Computed values

Compound & System & Functional & Remark & Core-level Ta 4f7/2 binding-energy shift (relative to the substrate's own line) [eV] & Initial-state part of the Ta 4f7/2 shift (relative to the substrate's own line) [eV] & Final-state (screening) part of the Ta 4f7/2 shift (relative to the substrate's own line) [eV] \\
\hline
θ-TaN(0001), with a full layer of NH in the places of the next N & Ta atom (in Cl3Ta; bonded to 3 Cl, and to 3 N of the surface) of the adsorbed product of the step N-TaCl4* + H → N-TaCl3* + HCl (earlier: TaCl5 binds at N-H and loses Cl as HCl), coverage 1.12 per nm² & r2SCAN ΔSCF on r2SCAN+rVV10 geometries & its lab check passed, but had no case like this; an idealized termination; the program warned about the relaxation's electronic state; the slab is probably too thin, so it may be 0.4 eV off; the product may have lower forms; less sure for a transition metal in a compound & 0.95 & 1.07 & -0.12 \\